DFT results

Mg3Zn2Se5 (magnesium zinc selenide) (R-3m, #166) by r2SCAN -> E_f -1.07 eV/atom
AuNiS2 (gold nickel sulfide) (R-3m, #166) by PBEsol -> E_f -0.29 eV/atom
KGeH3 (R3m, #160) by PET-OMAD-S (machine-learned potential) -> E_f -0.12 eV/atom
CuCN (P6mm, #183) by optB88-vdW -> E_f 0.28 eV/atom [experimental value: CuCN (monoclinic): formation enthalpy = 98 kJ/mol]
CdCu2GeSeSTe2 (Cm, #8) by PET-OMat-S (machine-learned potential) -> E_f -0.26 eV/atom
HfNbAsP (P-6m2) by OFR2 (remark: doubtful: it includes the strain energy of another functional's geometry) -> E_f -1.02 eV/atom
Li4TiS4 (lithium titanium sulfide) (I-42m, #121) by PBEsol -> E_f -1.33 eV/atom
Sc2S (scandium sulfide) (P6_3/mmc, #194) by PBEsol -> E_f -1.24 eV/atom
intermetallic TaTiRu10 (Imm2, #44) by SevenNet-l3i5 (machine-learned potential) -> E_f -0.11 eV/atom
intermetallic Ru4RhAl5 (P4/mmm, #123) by PET-OMat-S (machine-learned potential) -> E_f -0.73 eV/atom
Al2NP (P3m1, #156) by rSCAN -> E_f -0.85 eV/atom
AlGa3Sb2PN (Pm, #6) by MACE-MPA-0 (machine-learned potential) (remark: doubtful: it relaxed to a cell whose proportions differ from the given one's by over 8%) -> E_f -0.21 eV/atom
Al2ZnSe3Te (P1, #1) by PET-OMAD-S (machine-learned potential) -> E_f -0.69 eV/atom
Ag2HgSiTe4 (I-42m, #121) by PBEsol -> E_f -0.06 eV/atom
intermetallic CaPdAu4 (F-43m, #216) by OFR2 -> E_f -0.40 eV/atom
Tl2Cu6SeS3 (Cm) by HSE06 -> E_f -0.33 eV/atom